First-principles data

Calculations on an O atom (bonded to 3 In and 1 Zn; 2.56 Å from the defect) at an O vacancy (charge 0; the missing O was bonded to 2 In and 2 Zn; nearest metals In at 1.4 Å, Zn at 1.8 Å, In at 2.4 Å, Zn at 2.8 Å and In at 3.8 Å) in am-InGaZnO4 with LAK on r2SCAN geometries (remark: such values missed their lab check; a learned potential made the glass) yield a ¹⁷O quadrupole coupling constant (C_Q) of 2.04 MHz.